Calculated properties

| Compound | Symmetry | System | Method | Remark | Result |
|---|---|---|---|---|---|
| In3BN3P | Cm | - | r2SCAN meta-GGA | doubtful: the result may have an error that comes from the set-up or the analysis | mean distance from the In site to its first shell of neighbours 2.201 Å |
| Ni8Al | I4/mmm | - | MACE-MPA-0 (machine-learned potential) | - | bulk modulus 191 GPa |
| C2H5Cl | P2_1/c | at p = 2 GPa | rVV10 | - | lowest optical phonon at the zone centre (negative if imaginary) 47.12 cm⁻¹ |
| CeNiMg3Al | Cmcm | - | DFT (PBEsol) | - | density 4.057 g/cm³; mean distance to the nearest neighbour 2.681 Å; lattice constant a 4.141 Å; lattice constant b 15.99 Å; lattice constant c 7.387 Å; mean distance from the Mg site to its first shell of neighbours 3.039 Å |
| SrTiN2O8 | C2/c | - | SevenNet-0+D3(BJ) (machine-learned potential) | - | volume 11 Å³/atom |
| YAlCO | R-3m | uniaxial strain ∥ [11-20]: -2.4% | M11 | - | computed smallest direct gap 6.974 eV |
| In4HgTe3 | P2/c | - | DFT-LDA | doubtful: it includes the strain energy of another functional's geometry | formation energy -0.2 eV/atom |
| MgHf3Pt2 | P4/mmm | - | r2SCAN meta-GGA | - | density of states within about 0.2 eV of the Fermi level 0.715 states/eV per atom; shear modulus (Hill average) 44.10 GPa; Young's modulus (Hill average) 119.8 GPa; elastic constant C11 198.2 GPa; elastic constant C12 139.6 GPa; elastic constant C13 107.1 GPa |
| Mg4Sc6HfZr | I4/mmm | under biaxial strain of +2% in the (001) plane | DFT (PBEsol) | - | computed band gap 0.0 eV |
| In2TiCl6 | P-3m1 | - | HSE06 hybrid DFT | - | computed band gap 2.1 eV |
| TiRu5CoAl5 | I-4m2 | - | PET-OMat-S (machine-learned potential) | - | bulk modulus 193 GPa |
| InAl5As3P3 | P3m1 | uniaxial strain ∥ [11-20]: -0.75% | DFT (PBEsol) | - | hole mass (harmonic mean over directions) 0.282 m_e; energy relative to the unstrained cell 0.432 meV/atom; uniaxial stress, positive in tension -0.808 GPa |
| Rb2KAu3Bi2 | R-3m | - | r²SCAN50 | - | computed smallest direct gap 3.573 eV |
| Na2PtF6 | P-3m1 | - | DFT (PBEsol) | - | density 5.245 g/cm³; mean distance to the nearest neighbour 2.087 Å; lattice constant a 5.612 Å; lattice constant c 4.121 Å; mean distance from the Na site to its 12 nearest neighbours 2.694 Å |
| NiCu6 | Fmmm | - | MACE-MPA-0 (machine-learned potential) | - | volume 12 Å³/atom |
| MgLu2O4 | Cmce | - | r²SCAN0 | - | computed smallest direct gap 6.582 eV |
| zirconium disulfide (ZrS2) | - | 2D slab | HSE06@PBE | - | electron affinity 4.8 eV |
| Hf3WN6 | Cmc21 | - | GLLB-SC | - | computed smallest direct gap 3.343 eV |
| PbTi4O9 | C2 | - | SG4 | doubtful | mean electron effective mass 4.12 m_e |
| GeTi4C4Sn | I-4 | - | r2SCAN meta-GGA | - | density 4.638 g/cm³; mean distance to the nearest neighbour 2.086 Å; lattice constant a 7.818 Å; lattice constant c 5.048 Å; mean distance from the Ti site to its 3 nearest neighbours 2.042 Å |
| CrMn2Co | Fm-3m | under biaxial strain of +1.6% in the (110) plane | DFT-LDA | doubtful | density of states within about 0.2 eV of the Fermi level 0.595 states/eV per atom; mean Fermi velocity 2.740 10⁵ m/s; spin polarisation near the Fermi level 31.86 %; largest spin moment on one atom 2.062 μB; magnetocrystalline anisotropy (positive for an easy axis) -0.004 meV/atom; magnetocrystalline anisotropy per volume (positive for an easy axis) -0.052 MJ/m³ |
| Lu6Zn4CdSi | Cmmm | on the lattice of Sc6Zn4CdSi | r2SCAN meta-GGA | - | mean distance to the nearest neighbour 2.838 Å; mean distance from the Lu site to its 14 nearest neighbours 3.096 Å |
| Sr3MoO6 | P2_1/c | under biaxial strain of +1% in the (100) plane | r2SCAN meta-GGA | - | computed smallest direct gap 2.832 eV |
| Co3Ni4 | I4/mmm | - | PET-OMat-S (machine-learned potential) | - | shear modulus (Hill average) 97.40 GPa; Young's modulus (Hill average) 248.9 GPa; elastic constant C11 352.2 GPa; elastic constant C12 66.02 GPa; elastic constant C13 144.8 GPa; elastic constant C33 264.0 GPa |
| AlZrSc5Sn | Amm2 | at the lattice parameters of MgZrSc5Sn | N12 | - | density of states within about 0.2 eV of the Fermi level 1.715 states/eV per atom |
| NiAgRh3 | Cm | - | r2SCAN meta-GGA | - | density of states within about 0.2 eV of the Fermi level 1.218 states/eV per atom; spin polarisation near the Fermi level -21.40 %; largest spin moment on one atom 0.830 μB |
| Ga2Al4N3As3 | P3m1 | - | DFT (PBEsol) | - | elastic constant C33 209.4 GPa; elastic constant C44 37.47 GPa; Poisson's ratio (Hill average) 0.327; longitudinal speed of sound in a polycrystal 5.856 km/s; transverse speed of sound in a polycrystal 2.969 km/s; elastic Debye temperature 390.7 K |
| Ag5Pt4Ni | Pmmm | - | EAM (force field) | - | shear modulus (Hill average) 53.39 GPa; Young's modulus (Hill average) 146.0 GPa; Poisson's ratio (Hill average) 0.367; longitudinal speed of sound in a polycrystal 4.097 km/s; transverse speed of sound in a polycrystal 1.877 km/s; elastic Debye temperature 254.8 K |
| C8H12O4 | P-1 | at p = 2 GPa | r²SCAN+D3(BJ) | - | longest distance from O to its first shell of neighbours 1.217 Å |
| Cd2Ga2O5 | R3m | - | HSE06 hybrid DFT | - | computed band gap 1.4 eV |
| Ag3VTe4 | P-43m | - | PET-OMAD-S (machine-learned potential) | - | lowest optical phonon at the zone centre (negative if imaginary) 33.74 cm⁻¹ |
| C6Al2Cl10N2S4 | P-1 | at p = 1.5 GPa | BEEF-vdW | doubtful | mean electron effective mass 1.93 m_e |